With HSE06 ΔSCF on r2SCAN+rVV10 geometries, we obtain for a C atom (in C4H10AlO; bonded to 3 H and Al) of reacted AlMe2(OiPr) (split into C4H10AlFO (with F from the slab, on F) and CH3 (on Si)) on β-Si3N4(0001) with 6.0 F and 6.0 NH per nm² (coverage 0.67 × 10¹⁴ cm⁻²) (remark: not checked against measurements; other products may be lower) a C 1s binding energy shift relative to C bonded to 3 H and Al in gas-phase AlMe2(OiPr) of -0.77 eV.